[HISS+SOC] Ba3CaMg2 (P4/mmm), (101) surface, 8.2 Å film (remark: doubtful: it includes the strain energy of another functional's geometry): surface energy γ = 0.43 J/m²
[r2SCAN meta-GGA] Zr₃N (R3̄c), neutral vacant N site, supercell size: 32 atoms: N(E) within ~0.4 eV of E_F = 0.753 states/eV per atom
[HSE06 hybrid DFT] Sr₃SiCl₂ (C2/m), Te-for-Cl substitution, 1-in-10 replacement: ΔE_sub = 0.73 eV
[MACE-MPA-0 (machine-learned potential)] Ta3Nb4CN6 (I4mm): c44 = 70.72 GPa, Poisson's ratio ν_H in the Hill approximation = 0.357
[HSEsol] Fr2ScInCl6 (Fm-3m), (110) surface, 11.6 Å film: calculated bandgap energy = 3.47 eV
[r2SCAN meta-GGA] (010) Ca₃YHf₂As₆ surface (C2/m), t_film = 11.9 Å: calculated bandgap energy = 0.00 eV
[DFT (PBEsol)] LaAu4Ga3 (P4/mmm), neutral Au interstitial, 32-atom cell, from the pure elements: formation energy = 0.09 eV
[DFT-LDA] Zr2TiN (P63/mmc), (11-20) surface, 4.8 Å film: N(E) within ~0.2 eV of E_F = 1.315 states/eV per atom
[r2SCAN meta-GGA] indium vanadate-V, Na-for-In substitution, 1-in-4 replacement: unit-cell edge length a = 4.729 Å, lattice constant b = 5.674 Å, cell parameter along the c axis = 5.115 Å, average distance from the dopant site to its 6 nearest neighbors = 2.464 Å, volume change per atom = 4.040 %
[r2SCAN meta-GGA] NbMoHfTiO₈ (P2): average distance between Ti and its 6 nearest neighbours = 1.979 Å, average distance between Hf and its 6 nearest neighbours = 2.070 Å
[HSE06 hybrid DFT] YSc₅Ga₂N₈ (Cm), neutral vacant Ga site (5-fold site), supercell size: 48 atoms: calculated largest E_g near the Fermi energy = 1.705 eV, calculated highest occupied to lowest unoccupied eigenvalue gap = 0.000 eV
[r2SCAN meta-GGA] Ga₄NbVP₂O₁₆ (I4̄): E_form = -2.35 eV per atom
[PET-OMAD-S (machine-learned potential)] Mg4Pd6SnPb (C2/m): K_0 = 106 GPa
[r2SCAN meta-GGA] CaYCu2Ga4 (Amm2), (110) surface, 3.6 Å film: WF = 3.08 eV
[HSE12s+SOC] Ca₄MgIn₃ (R3̄m): N(E) within ~0.4 eV of E_F = 0.417 states/eV per atom
[PET-OMAD-S (machine-learned potential)] Pd₂Au₅Ag₂ (C2/m): K_0 = 156 GPa